Calculated properties

monoclinic tellurium(IV) oxide (TeO2) in C2/c was studied in r²SCAN+rVV10, where its linear pressure coefficient of E_g equals 20.2 meV/GPa, its theoretical slope of E_g versus the natural logarithm of volume equals -0.59 eV and its bulk modulus B equals 29.2 GPa. Experiment gives TeO2 (tetragonal, P41212) a bulk modulus of 47.35 GPa (298 K, adiabatic, Hill average from single-crystal constants, ultrasonic pulse).

monoclinic cupric selenate (CuSeO4) in C2/c was studied in r2SCAN, where its linear pressure coefficient of E_g equals -15.7 meV/GPa, its theoretical slope of E_g versus the natural logarithm of volume equals 0.34 eV, its theoretical logarithmic volume derivative of the minimum direct bandgap equals -0.45 eV, its normalized volume derivative of the magnetic moment, (V/M)(dM/dV) equals 0.04 and its bulk modulus B equals 21.5 GPa.

orthorhombic barium iron sulfide Ba5Fe4S11 in Pmn21 was studied in r²SCAN+rVV10, where its linear pressure coefficient of E_g equals -45.4 meV/GPa, its theoretical slope of E_g versus the natural logarithm of volume equals 1.84 eV, its theoretical logarithmic volume derivative of the minimum direct bandgap equals 1.84 eV, its normalized volume derivative of the magnetic moment, (V/M)(dM/dV) equals 0.17 and its bulk modulus B equals 40.5 GPa.

triclinic potassium gold tin sulfide K2Au2SnS4 in P-1 was studied in r²SCAN+rVV10, where its linear pressure coefficient of E_g equals -17.8 meV/GPa, its theoretical slope of E_g versus the natural logarithm of volume equals 0.40 eV, its theoretical logarithmic volume derivative of the minimum direct bandgap equals 0.48 eV and its bulk modulus B equals 22.8 GPa.

rhombohedral InAl3(BO3)4 in R32 was studied in r2SCAN, where its linear pressure coefficient of E_g equals 42.8 meV/GPa, its theoretical slope of E_g versus the natural logarithm of volume equals -8.54 eV, its theoretical logarithmic volume derivative of the minimum direct bandgap equals -8.02 eV and its bulk modulus B equals 200 GPa.

monoclinic CuAlSeS in Cc was studied in r2SCAN, where its linear pressure coefficient of E_g equals 71.2 meV/GPa, its theoretical slope of E_g versus the natural logarithm of volume equals -5.66 eV, its theoretical logarithmic volume derivative of the minimum direct bandgap equals -5.66 eV and its bulk modulus B equals 79.6 GPa.

Within r2SCAN, orthorhombic sodium copper oxide NaCu2O2 in Pnma is found to have a linear pressure coefficient of E_g of 18.4 meV/GPa, a theoretical slope of E_g versus the natural logarithm of volume of -1.24 eV, a theoretical logarithmic volume derivative of the minimum direct bandgap of -1.24 eV, a normalized volume derivative of the magnetic moment, (V/M)(dM/dV) of 0.00 and a bulk modulus B of 67.5 GPa.

orthorhombic barium strontium magnesium selenide BaSrMgSe3 in Pnma was studied in r²SCAN+rVV10, where its linear pressure coefficient of E_g equals -44.2 meV/GPa, its theoretical slope of E_g versus the natural logarithm of volume equals 1.91 eV, its theoretical logarithmic volume derivative of the minimum direct bandgap equals 1.91 eV and its bulk modulus B equals 43.2 GPa.

triclinic MgNiP2O7 in P-1 was studied in r²SCAN+U, where its linear pressure coefficient of E_g equals 9.9 meV/GPa, its theoretical slope of E_g versus the natural logarithm of volume equals -1.13 eV, its theoretical logarithmic volume derivative of the minimum direct bandgap equals -1.16 eV, its normalized volume derivative of the magnetic moment, (V/M)(dM/dV) equals 0.03 and its bulk modulus B equals 114 GPa.

rhombohedral Zn(OTf)2 (ZnC2S2O6F6) in R-3 was studied in r²SCAN+rVV10, where its linear pressure coefficient of E_g equals 80.5 meV/GPa, its theoretical slope of E_g versus the natural logarithm of volume equals -1.63 eV, its theoretical logarithmic volume derivative of the minimum direct bandgap equals -0.05 eV and its bulk modulus B equals 20.3 GPa.

Within r2SCAN, K2Al2O(OH)6 in Aea2 is found to have a linear pressure coefficient of E_g of 100 meV/GPa, a theoretical slope of E_g versus the natural logarithm of volume of -3.37 eV, a theoretical logarithmic volume derivative of the minimum direct bandgap of -3.37 eV and a bulk modulus B of 33.6 GPa.

GaAlSeS in P3m1 was studied in r²SCAN+rVV10, where its linear pressure coefficient of E_g equals -226 meV/GPa, its theoretical slope of E_g versus the natural logarithm of volume equals 5.86 eV, its theoretical logarithmic volume derivative of the minimum direct bandgap equals 1.45 eV and its bulk modulus B equals 25.9 GPa.